Simulation summary

Formula  Symmetry  System  Functional  Remark  Result  expt.
Ga2B2N3As  R3m  at a pressure of 1 GPa  rev-vdW-DF2  -  mean density of states in a window of roughly ±0.2 eV centred on E_F 0.094 states/eV per atom  -
FeNi  R-3m  -  DFT (PBEsol)  doubtful  mean density of states in a window of roughly ±0.2 eV centred on E_F 0.841 states/eV per atom  -
Cu  -  -  DFT-LDA  -  mean density of states in a window of roughly ±0.2 eV centred on E_F 0.288 states/eV per atom; mean Fermi speed 11.16 10⁵ m/s; Hill shear modulus 62.90 GPa; VRH-averaged elastic modulus E 169.6 GPa; C11 229.3 GPa; C12 164.7 GPa  shear modulus = 46.4 GPa (polycrystal, 293 K, annealed electrolytic copper), Young's modulus = 125 GPa (annealed), C11 = 168 GPa (single crystal, 300 K), C12 = 122.1 GPa (single crystal, 298 K)
LaCuGa3  I-4m2  -  PBE+D3  -  mean density of states in a window of roughly ±0.2 eV centred on E_F 0.265 states/eV per atom  -
CaZrNi4Ge4  C2/m  +1% biaxial strain in the (100) plane  DFT (PBE)  -  mean density of states in a window of roughly ±0.2 eV centred on E_F 0.660 states/eV per atom  -
Si2C3  R3m  -  GFN1-xTB (tight binding)  -  mean density of states in a window of roughly ±0.2 eV centred on E_F 0.172 states/eV per atom  -
RuSi  P63/mmc  -  DFT (PBE)  -  mean density of states in a window of roughly ±0.2 eV centred on E_F 0.538 states/eV per atom; mean Fermi speed 2.373 10⁵ m/s; energy per atom referenced to the P213 structure 240.1 meV per atom  -
GeSb2SeTe3  R3m  -  r2SCAN meta-GGA  doubtful  mean density of states in a window of roughly ±0.2 eV centred on E_F 0.249 states/eV per atom  -